{"compound": "the reaction Ir(acac)(CO)2* → Ir(acac)(CO)* + CO* on Ir(211) precovered with 2.2 B per nm²", "system": "1.82 nm² cell, acac: acetylacetonate", "method": "harmonic transition-state theory on r²SCAN+rVV10//rev-vdW-DF2", "remark": "the same calculation in rev-vdW-DF2 missed its lab check on clean surfaces' barriers; may be too fast, as any rise to the separated fragments isn't counted", "log10 of the forward rate constant in s⁻¹ at 200 °C": 11.6, "log10 of the forward rate constant in s⁻¹ at 300 °C": 11.8, "log10 of the forward rate constant in s⁻¹ at 400 °C": 12.0, "log10 of the fraction of gas-phase collisions with the surface that lead to reaction at 300 °C": 0.0}
{"compound": "the reaction Rh(EtCp)(cod)* → Rh(EtCp)* + cod* on Rh(111) precovered with 1.3 (EtCp) per nm²", "system": "1.57 nm² cell, cod: 1,5-cyclooctadiene", "method": "harmonic transition-state theory on optB88-vdW//rev-vdW-DF2", "remark": "the same calculation in rev-vdW-DF2 missed its lab check on clean surfaces' barriers; DFT didn't follow the whole path; may be too fast, as any rise to the separated fragments isn't counted", "log10 of the forward rate constant in s⁻¹ at 200 °C": -0.2, "log10 of the forward rate constant in s⁻¹ at 300 °C": 2.2, "log10 of the forward rate constant in s⁻¹ at 400 °C": 3.9}
{"compound": "CH3CH2OH* dissociation to CH3CH2O* + H* on CO/Mo(110) with 10.7 CO species/nm²", "system": "A = 1.12 nm²", "method": "harmonic transition-state theory on RPBE//rev-vdW-DF2", "remark": "the reactant is unbound in this method, so this means little", "log10 of the forward rate constant in s⁻¹ at 200 °C": 8.3, "log10 of the forward rate constant in s⁻¹ at 300 °C": 9.1, "log10 of the forward rate constant in s⁻¹ at 400 °C": 9.7}
{"compound": "CH3CH2I(ads) → CH2CH2I(ads) + H(ads) on chd-precovered (1.9 nm⁻²) Ru(0001)", "system": "1.59 nm² cell, chd: 1,3-cyclohexadiene", "method": "harmonic transition-state theory on RPBE//rev-vdW-DF2", "remark": "only an estimate, as no saddle converged; may be too fast, as any rise to the separated fragments isn't counted; a reactant or product has no intact minimum; further bonds break past the saddle", "log10 of the forward rate constant in s⁻¹ at 200 °C": -0.1, "log10 of the forward rate constant in s⁻¹ at 300 °C": 2.0, "log10 of the forward rate constant in s⁻¹ at 400 °C": 3.5}